Calculated properties

Task: estimate the DFT-HSE06 result for the (11-20) surface plane of TiSiC2 [P3m1, no. 156] (4.9 Å film).
Answer: ionization energy 4.56 eV

Task: estimate the r2SCAN+rVV10 result for the (110) surface plane of Ca2Pd3 [Cmce, no. 64] (4.7 Å film).
Answer: surface formation energy 1.35 J m⁻²

Q: What does MS-PBEl give for N-site S (site 3 of 4) in HfTi5N6 [P4/mmm, no. 123] (1 in 24) (remark: doubtful: it includes the strain energy of another functional's geometry)?
A: The substitution energy is 2.52 eV.

Task: estimate the DFT-HSE06 result for the (001) surface of CuZn2P2O8 [P-1] (12.3 Å film).
Answer: surface formation energy 0.28 J m⁻²

Q: What does OFR2 give for IrF4 [Fdd2, no. 43]?
A: The density of states N(E) averaged over approximately EF ± 0.2 eV is 0.633 states/eV per atom, the degree of spin polarisation around EF is -94.26 % and the largest on-site spin moment is 0.652 μ_B.

Q: What does DFT-r2SCAN give for the (010) surface plane of Ti6TaIn5 [Cmmm, no. 65] (19.7 Å film)?
A: The calculated band gap Eg is 0.00 eV.

Q: What does DFT-r2SCAN give for Cs2MoBr6 [Fm-3m, no. 225]?
A: The lattice parameter a is 10.81 Å.
Experimentally, it has a = 10.7 Å (cubic).

Q: What does DFT (LDA) give for a neutral N vacancy (site 6 of 8) in Sc5In2GaN8 [Cm, no. 8] (32-atom cell, from the pure elements) (remark: doubtful: it includes the strain energy of another functional's geometry)?
A: The E_f is 2.92 eV.

Task: estimate the DFT-HSE06 result for the (101) surface of MoCu [P4/mmm] (8.7 Å film).
Answer: calculated band gap Eg 0.00 eV

Q: What does DFT-PBEsol give for ScTi7Ni4 [Cm, no. 8] (close pair)?
A: The density of states N(E) averaged over approximately EF ± 0.4 eV is 1.380 states/eV per atom and the E(pair) − E(isolated defects) is -0.417 eV.

Q: What does DFT-PBEsol give for V7Cr [I4/mmm, no. 139] (remark: without LO-TO splitting)?
A: The highest Γ-point phonon frequency is 286 cm⁻¹.

Task: estimate the DFT-r2SCAN result for Ta substituting for Nb in NbMoB2 [Amm2] (1 in 7).
Answer: lattice parameter a 3.124 Å, lattice parameter b 3.225 Å, c-axis length 8.599 Å, doped-site bond distance d_avg, averaged over the 7 nearest neighbours 2.399 Å and volumetric strain based on volume per atom -0.072 %

Q: What does rMS-RPBEl give for In-site Tl in InBiTe2 [R3m, no. 160] (1 in 7) (remark: doubtful: it includes the strain energy of another functional's geometry)?
A: The substitution energy is -0.33 eV.

Task: estimate the rSCAN result for W2Mo2GeSi7 [Cm, no. 8].
Answer: density of states N(E) averaged over approximately EF ± 0.4 eV 0.108 states/eV per atom

Q: What does r2SCAN+D3(BJ) give for the (010) surface plane of GaAlAsSb [Cm, no. 8] (13.3 Å film)?
A: The density of states N(E) averaged over approximately EF ± 0.2 eV is 0.310 states/eV per atom.

Q: What does HISS give for a neutral La vacancy (next to 3 Sb and 3 Te) in La6BiSb3Te2 [P-1, no. 2] (36-atom cell)?
A: The density of states N(E) averaged over approximately EF ± 0.4 eV is 0.225 states/eV per atom.